With HSE06 on r²SCAN geometries, we obtain for an O atom (bonded to 3 In and 1 Ga at 1.85 to 2.30 Å) in amorphous InGaZnO4 generated with a cooling rate of 3 K/ps (quenched sample no. 8, free of defects) (remark: such values missed their lab check; a learned potential made the glass) a ¹⁷O quadrupolar coupling constant C_Q of -3.29 MHz.